{"compound": "CaO", "space_group": "P63mc", "method": "PBEsol", "median optical transition energy [eV]": 7.608}
{"compound": "SbNi₂GaO₆", "space_group": "R3, No. 146", "method": "CAM-B3LYP", "mean atomic volume [Å³/atom]": 10.3}
{"compound": "RbCo₃O₆", "space_group": "C2/m, No. 12", "method": "PET-OMat-S (machine-learned potential)", "mean atomic volume [Å³/atom]": 14.4}
{"compound": "La₃Ru₂Zn₄", "space_group": "C2/m, No. 12", "method": "HSE06", "computed band gap Eg [eV]": 0.00}
{"compound": "Fe2CoNiGe8", "space_group": "Immm", "system": "+1.6% biaxial strain in the (010) plane, other dimensions held", "method": "SevenNet-0 (machine-learned potential)", "strain energy [meV atom⁻¹]": 5.956, "half-trace of the in-plane stress tensor (compression negative) [GPa]": 3.408}
{"compound": "Ti₂V₂CN₃", "space_group": "Cmmm, No. 65", "system": "+3.6% [001] uniaxial strain", "method": "PBEsol+DMFT", "long-time d-shell moment in the paramagnet (maximum over sites) [μB]": 0.357, "largest instantaneous d-shell magnetic moment [μB]": 1.807, "quasiparticle mass enhancement": 1.397}
{"compound": "Rb₂Al₂BiAsH₂", "space_group": "Pm, No. 6", "system": "-0.8% [010] uniaxial strain", "method": "r2SCAN", "mean atomic volume [Å³/atom]": 25.9}
{"compound": "cubic Ba₂BiTaO₆", "method": "r2SCAN", "formation energy [eV/atom]": -2.79}
{"compound": "SnGaF₅", "space_group": "C2/c, No. 15", "method": "LDA", "computed band gap Eg [eV]": 3.51}
{"compound": "Fe4RhPd3", "space_group": "P4/mmm", "method": "HSE06", "computed band gap Eg [eV]": 0.00}
{"compound": "MgCdZn₄Te₆", "space_group": "P3m1, No. 156", "method": "PBEsol", "mean atomic volume [Å³/atom]": 29.9}
{"compound": "Pb₂CdSnSe₄", "space_group": "Cmmm, No. 65", "method": "r2SCAN", "absorption edge at α = 10 μm⁻¹ [eV]": 1.435, "optical reflectance for 589 nm light [%]": 48.15, "extinction coefficient at 589 nm": 1.876, "real refractive index (193 nm)": 1.025, "extinction coefficient at 193 nm": 1.480}
{"compound": "Fe₄Sb₄Se₃S", "space_group": "P1, No. 1", "method": "r2SCAN", "remark": "doubtful", "electron effective mass [m₀]": 3.74}
{"compound": "Sr₂Cu₂HgO₂Se₂", "space_group": "I4/mmm, No. 139", "method": "r2SCAN", "mean atomic volume [Å³/atom]": 18.9}
{"compound": "Zr₃TaMn₈", "space_group": "R3m, No. 160", "system": "ISPIN = 1", "method": "SOGGA", "remark": "doubtful: it includes the strain energy of another functional's geometry", "ΔE vs. FM start [meV per Mn atom]": 24.19}
{"compound": "Sc₇BiO₄Te₈", "space_group": "I4mm, No. 107", "method": "HSE06", "density of states within about 0.4 eV of the Fermi energy [states/eV per atom]": 0.119}